[DFT-HSE06] MnO4W [P-1, No. 2], Mn-site Cr (Cr_Mn), on 1 of 6 sublattice sites: substitutional energy = -0.8 eV
[GAM] Mg2Pd5Y [I4/mmm, No. 139]: density of states N(E) averaged over approximately E_F ± 0.4 eV = 0.356 states/eV per atom
[SG4] AgAlGa2La [I-4m2, No. 119], (100) surface plane, 8.5-Å-thick slab: computed energy band gap = 0.0 eV
[DFT-r2SCAN] Mo3Cr4 [I4/mmm], (110) surface, 6.3 Å film: density of states N(E) averaged over approximately E_F ± 0.2 eV = 0.899 states/eV per atom
[DFT-PBEsol] CaH4Pt [Immm, No. 71]: computed energy band gap = 0.8 eV
[DFT-r2SCAN] BaP2Rh2 [I4/mmm, No. 139], Rh-site Ni (Ni_Rh), on 1 of 10 sublattice sites: lattice constant a = 3.962 Å, c lattice constant = 12.60 Å, average bond length at the dopant site (4 nearest neighbors) = 2.241 Å, atomic volume change ΔΩ/Ω_0 = -0.299 %
[DFT-r2SCAN] BaCu2In [R-3m], (11-20) surface, 6.7 Å film: surface energy σ = 0.8 J/m²
[DFT-PBEsol] Cd3Mg3S4Te2 [P3m1, No. 156], Te-site I (I_Te) (next to 1 Cd and 3 Mg), on 1 of 8 sublattice sites (remark: doubtful): substitutional energy = 0.2 eV
[mBEEF] H16Mg7Ti [Fm-3m, No. 225], neutral Ti antisite on the Mg site (Ti_Mg) (site 2 of 2), 24-atom cell, chemical potentials of the pure elements (remark: doubtful): E_f = -1.0 eV
[r2SCAN+SOC] Pt2B [P63/mmc], In substituting for Pt, 1 in 16: substitutional energy = -0.4 eV
[DFT-HSE06] Rh2In9 [P21/c], (001) surface, 9.7 Å film: electron work function = 4.1 eV
[DFT-HSE06] Ge4Rh [P3121, No. 152], (10-10) surface plane, 3.6-Å-thick slab: electron work function = 4.7 eV
[r2SCAN+D3(BJ)-ATM] Ga2TiZr2 [P4/mbm, No. 127], (100) surface plane, 10.5-Å-thick slab: surface energy σ = 2.4 J/m²
[TPSSh] Ag2HgS2Se2Sn [P1, No. 1]: computed energy band gap = 0.5 eV
[DFT-HSE06] FHoO [R-3m, No. 166]: net spin moment = 1.3 μB/atom
[PBEsol+DMFT] Fe2NiPd3 [C2/m, No. 12], (100) surface plane, 3.9-Å-thick slab: computed energy band gap = 0.0 eV
[vdW-DF-cx] La2Pt6Zn, thin (0001)-oriented layer, ~12 Å thick, indexed on the ordered crystal's axes, outermost Pt replaced by Ni: density of states N(E) averaged over approximately E_F ± 0.2 eV = 0.389 states/eV per atom
[HLE16] Mg2RaS3 [Immm, No. 71], (010) surface plane, 7.8-Å-thick slab: electron affinity (EA) = 2.5 eV
[DFT-r2SCAN] Hf5NbRh4 [P4/mmm, No. 123], (110) surface plane, 4.7-Å-thick slab: density of states N(E) averaged over approximately E_F ± 0.2 eV = 0.804 states/eV per atom
[DFT-r2SCAN] Heusler TiNi2Ga [Fm-3m]: density of states N(E) averaged over approximately E_F ± 0.2 eV = 0.792 states/eV per atom, average electron speed at the Fermi level = 2.911 10⁵ m/s
[DFT-PBEsol] OV [P4/nmm, No. 129], neutral vacancy on the vanadium sublattice (v_V), supercell of 32 atoms, under oxygen-rich conditions (remark: doubtful): E_f = -6.0 eV
[mBEEF] AsLi6Sb [P-6m2, No. 187], (11-20) surface plane, 11.2-Å-thick slab (remark: doubtful: it includes the strain energy of another functional's geometry): surface energy σ = 0.6 J/m²
[DFT-HSE06] Al2Ni3Zn [P4/mmm, No. 123], (110) surface plane, 6.1-Å-thick slab: density of states N(E) averaged over approximately E_F ± 0.2 eV = 0.287 states/eV per atom
[DFT-r2SCAN] Al4MgY, thin (100)-oriented layer, approximately 9 Å in thickness, {11-20}-oriented in the parent hexagonal frame, silver in place of the outermost magnesium: computed energy band gap = 0.0 eV